Computed values

According to r²SCAN, BiScO4 [P2/c] has a highest polar LO phonon frequency of 689 cm^-1. At the HSE06+SOC level, electrons as charge carriers in monoclinic BeBaSiO4 [Cm] shows a peak τ-scaled power factor σS²/τ at room temperature of 2.9 ×10¹⁰ W/(m K² s), a peak τ-scaled power factor σS²/τ at 600 K of 7.9 ×10¹⁰ W/(m K² s) and a peak τ-scaled power factor σS²/τ at 900 K of 14 ×10¹⁰ W/(m K² s). At the r²SCAN level, monoclinic GdLiP4O12 [C2/c] shows an average phonon frequency of the Li atoms of 397 cm^-1, an average phonon frequency of the Gd atoms of 129 cm^-1, an average phonon frequency of the P atoms of 644 cm^-1 and an average phonon frequency of the O atoms of 533 cm^-1. According to r²SCAN, orthorhombic FeSi2 [Cmce] has a r²SCAN-calculated energy gap at room temperature of 0.76 eV. Experimentally, FeSi2 (Cmce) has a band gap of 0.85 eV (β, direct, approximate). At the HSE06+SOC level, electrons as charge carriers in monoclinic GaInF4 [C2/c] shows a Seebeck coefficient at 600 K and a carrier concentration of 1e+18 cm⁻³ of -515 μV K⁻¹, a Seebeck coefficient at 600 K and a carrier concentration of 1e+19 cm⁻³ of -320 μV K⁻¹, a Seebeck coefficient at 600 K and a carrier concentration of 1e+20 cm⁻³ of -159 μV K⁻¹ and a Seebeck coefficient at 600 K and a carrier concentration of 1e+21 cm⁻³ of -93 μV K⁻¹. At the HSE06+SOC level, electrons as charge carriers in orthorhombic SeO2 [P212121] shows a Seebeck coefficient at room temperature and a carrier concentration of 1e+18 cm⁻³ of -660 μV K⁻¹, a Seebeck coefficient at room temperature and a carrier concentration of 1e+19 cm⁻³ of -463 μV K⁻¹, a Seebeck coefficient at room temperature and a carrier concentration of 1e+20 cm⁻³ of -272 μV K⁻¹ and a Seebeck coefficient at room temperature and a carrier concentration of 1e+21 cm⁻³ of -113 μV K⁻¹. At the r²SCAN+rVV10 and r²SCAN level, rhombohedral In2Mg3Se6 [R3] shows a frequency of the strongest IR mode of 201 cm^-1, an IR intensity of the most intense mode of 426 km/mol, a total IR intensity of 2557 km/mol and a highest polar LO phonon frequency of 341 cm^-1. According to r²SCAN, rhombohedral NbLi7O6 [R3] has an ordinary refractive index of 1.825 and a refractive index for light polarized along the c axis of 1.872.